| formula | space group | system | method | remark | result | observed |
|---|---|---|---|---|---|---|
| orthorhombic SrCoPd | Pnma, No. 62 | - | r2SCAN | - | ΔEf -0.05 eV per atom | - |
| monoclinic NiMoO₃ | Pm, No. 6 | - | r²SCAN+U | - | magnetic moment per atom 0.40 μB/atom | - |
| CrTa17N9 | Cm | - | r2SCAN | - | ΔEf -0.98 eV per atom | - |
| orthorhombic Li₂HfTeO₆ | Pnn2, No. 34 | (010)-oriented surface | r²SCAN+rVV10 | - | surface energy 1.35 J m-2 | - |
| rhombohedral Sr₂La₂O₅ | R3̄m, No. 166 | - | r2SCAN | - | volume per atom 17.0 Å³ per atom | - |
| triclinic In₂Sn₃Si₂ | P1, No. 1 | - | r2SCAN | - | ΔEf 0.08 eV per atom | - |
| B2O3 | Imm2 | (110) surface | r2SCAN | - | surface energy 0.56 J m-2 | B2O3 (phase not stated): mean surface energy 0.096 J/m² (solid) |
| rhombohedral BaMoO₃ | R3̄m, No. 166 | double counting: following, bands: r2scan, kelvin: 600 | r²SCAN+DMFT at 600 K, paramagnetic | - | DMFT bandgap Eg in the PM phase 0.0 eV; maximum single-axis long-lived local moment of the paramagnetic phase from DMFT 0.53 μ_B; maximum DMFT instantaneous local moment √⟨m_z²⟩ 1.74 μ_B | - |
| rhombohedral ScInTe₂ | R3̄m, No. 166 | - | G₀W₀@HSE06 with spin-orbit coupling | - | E_inv (G0W0, negative for inverted bands) 0.49 eV; classification margin from one-shot GW 0.49 eV | - |
| triclinic CdMn₂UO₆ | P1, No. 1 | - | r²SCAN+U+rVV10 | - | computed min. direct gap 1.09 eV | - |
| trigonal CrRu₃Ga₂ | P3̄m1, No. 164 | double counting: fixed, kelvin: 600 | PBEsol+DMFT at 600 K with a fixed double counting | - | share of the density of states projected onto magnetic ions at the poorer gap edge in dynamical mean-field theory (0 if there is no gap or a wide band sets it) 0.00 % | - |
| rhombohedral Sc₃HfIrPt₃BiSb₃ | R3m, No. 160 | (011̄1)-oriented surface | PBEsol | may be polar | surface energy 1.58 J m-2 | - |
| triclinic GaCrGeS₅ | P1̄, No. 2 | - | r²SCAN+rVV10 | - | computed band gap 1.39 eV | - |
| orthorhombic RbVO₂ | Ima2, No. 46 | - | r²SCAN+U | - | stabilization energy of the best altermagnetic state over the best non-altermagnetic state -14.6 meV per magnetic atom | - |
| Fe3ScO6 | C2/c | - | r2SCAN | - | energy gain of noncollinear order over the lowest collinear state 0.0 meV per magnetic atom; stabilisation energy of non-collinear magnetic order at fixed crystal structure 0.0 meV per magnetic atom; stabilisation energy of non-coplanar magnetic order with respect to the lowest-energy planar or collinear order 0.0 meV per magnetic atom; stabilisation energy of the lowest-energy order found (collinear or non-collinear) with respect to the candidate's own magnetic order 0.0 meV per magnetic atom; m_net per magnetic atom (spins free to rotate) 0.00 μ_B; magnetization allowing for noncollinear spins 0.00 T | - |
| ZrNbMn3Ga | P-3m1 | - | r2SCAN | - | maximum local magnetic moment 3.17 μ_B; magnetic polarization J 0.00 T; magnitude of the spin polarisation P at the Fermi energy 0.00 %; energy of the lowest non-ferromagnetic order relative to the ferromagnetic state -118 meV per magnetic atom | - |
| orthorhombic CaPdO₃ | Cmcm, No. 63 | - | r2SCAN | - | ΔEf -1.68 eV per atom | - |
| trigonal BiMnV₂Te₂ | P3̄m1, No. 164 | - | r²SCAN+rVV10 | - | volume per atom 23.0 Å³ per atom | - |
| L12 Fe₃Pd | Pm3̄m, No. 221 | double counting: fixed, bands: r2scan, kelvin: 600 | r²SCAN+DMFT at 600 K with a fixed double counting, paramagnetic | - | DMFT bandgap Eg in the PM phase 0.0 eV; maximum single-axis long-lived local moment of the paramagnetic phase from DMFT 2.09 μ_B; maximum DMFT instantaneous local moment √⟨m_z²⟩ 2.54 μ_B | - |
| orthorhombic LaCo₂Al | Cmcm, No. 63 | - | a learned potential, on a structure that the potential relaxed and DFT didn't | - | MLIP-relaxed volume (no DFT relaxation) 18.02 Å³ per atom; energy of formation ΔEf from a machine-learned interatomic potential at the geometry optimized with that potential rather than DFT -0.106 eV per atom; MLP-predicted formation energy with respect to competing phases for a structure relaxed by the MLP only, without DFT 218 meV/atom | - |
| hexagonal TcMn₄Os₃ | P6̄m2, No. 187 | - | r2SCAN | - | maximum local magnetic moment 3.35 μ_B; magnetic polarization J 0.00 T; magnitude of the spin polarisation P at the Fermi energy 0.00 %; energy of the lowest non-ferromagnetic order relative to the ferromagnetic state -249 meV per magnetic atom | - |
| tetragonal ferrous sulfide | I4̄m2, No. 119 | - | r²SCAN+rVV10 | - | D_calc 3.94 g/cm³; atomisation energy per atom 4.48 eV per atom | FeS (NiAs type, P63/mmc): cohesive energy 4.14 eV per atom; FeS (P-62c): density 4.84 g/cm³ (given as specific gravity) |
| rhombohedral magnesium fluorosilicate | R3̄, No. 148 | - | r2SCAN | - | bulk elastic modulus 33 GPa | - |
| monoclinic Zn₂Al₂O₅ | C2/m, No. 12 | - | r2SCAN | - | volume per atom 9.5 Å³ per atom | - |